Au(Zn)[0] in AlZn₂AgAu₄ (R-3m) (32-atom cell, μi = μi(pure element)) was studied in PBEsol, where its formation energy E_f equals 0.43 eV.
Within r2SCAN, a neutral Te vacancy (site 4 of 5) in Cd2Zn3Te5 (Cm) (30-atom cell, from the pure elements) is found to have a formation energy E_f of 3.11 eV.
Within rVV10, V(Se)[0] (site 5 of 5) in Sn₄GeSe₁₀ (P-3m1) (45-atom cell, μi = μi(pure element)) is found to have a formation energy E_f of 0.87 eV.
Within r²SCAN+D3(BJ), Sn(Cu)[0] in SnZn₈Cu₄ (C2/m) (26-atom cell, μi = μi(pure element)) is found to have a formation energy E_f of 1.93 eV.
Within MACE-MPA-0 (machine-learned potential), As(Al)[0] (site 4 of 5) in Al₅In₂As₄Sb₃ (Cm) (42-atom cell, μi = μi(pure element)) is found to have a formation energy E_f of 1.68 eV.
A neutral Mn-on-Ni antisite (site 2 of 5) in MnNi14As (P4/mmm) (32-atom cell, from the pure elements) was studied in PET-OMat-S (machine-learned potential), where its formation energy E_f equals -0.47 eV.
Within TPSS, Oᵢ[0] in Mg₃CaO₄ (Pmmm) (32-atom cell, μi = μi(pure element)) (remark: doubtful: it includes the strain energy of another functional's geometry) is found to have a formation energy E_f of 1.00 eV.
Within PBEsol, V(Pb)[0] (next to 1 Se and 5 Te) in CdPb₂SeTe₂ (C2/m) (36-atom cell, μi = μi(pure element)) (remark: doubtful) is found to have a formation energy E_f of 1.69 eV.